Compound  Space group  System  Functional  Result
alpha-alumina  R-3c, rhombohedral  Zr–F defect pair (Zr_Al–F_O), charge +1, spin 1/2, about C1 symmetry  DD-PBE0 on HSE06 geometries  net spin magnetization summed over all Al sites 0.05 electrons; net spin magnetization summed over all F sites 0.07 electrons; net spin magnetization summed over all O sites 0.19 electrons; net spin magnetization summed over all Zr sites 0.69 electrons
AlN (aluminum nitride)  -  vacancy–Ge defect pair (v_Al–Ge_Al), charge +1, spin 3/2, about Cs symmetry  HSE06  net spin magnetization summed over all Al sites 0.02 electrons; net spin magnetization summed over all Ge sites 0.00 electrons; net spin magnetization summed over all N sites 2.98 electrons
cubic diamond (carbon)  -  Mg–Al defect pair (Mg_C–Al_C), charge +1, spin 1, about C3v symmetry  r2SCAN on HSE06 geometries  net spin magnetization summed over all Al sites 0.00 electrons; net spin magnetization summed over all C sites 1.91 electrons; net spin magnetization summed over all Mg sites 0.09 electrons
HfZrO4  Pc  Al on Zr's site next to W on Hf's site, polar orthorhombic phase, Hf and Zr in alternate (001) planes, charge -3, spin 1, about C1 symmetry  DD-PBE0 on HSE06 geometries  net spin magnetization summed over all Al sites 0.01 electrons; net spin magnetization summed over all Hf sites 0.05 electrons; net spin magnetization summed over all O sites 0.42 electrons; net spin magnetization summed over all W sites 1.57 electrons; net spin magnetization summed over all Zr sites -0.04 electrons